First-principles data

amorphous SiO2 with 4.1 OH per nm², carrying the product of O-H* + Ru(EtCp)(dmpd) → O-Ru(EtCp)* + Hdmpd, reaction Ru(EtCp)* + H2 → RuH(EtCp)* + H* (with that H on an atom that held the fragment), 1.45 nm² surface unit cell, gas-phase pressure of 10 Pa / transition-state theory on ωB97M-V//r2SCAN+rVV10 (remark: not checked against measurements; one patch of a glass that a learned potential made; the precursor's own reaction is doubtful; the product can fall back, so it assumes a further step that takes 1 s; the product is barely a minimum; the reference surface isn't in its lowest form; the reference surface relaxed to a lower form; the slab has a lower form) / log10 of the net rate per site in s⁻¹, ignoring competing reactions (150 °C) -17.0 / log10 of the net rate per site in s⁻¹, ignoring competing reactions (250 °C) -15.8 / log10 of the net rate per site in s⁻¹, ignoring competing reactions (350 °C) -15.0 / log10 of the net rate per site in s⁻¹, ignoring competing reactions (450 °C) -14.4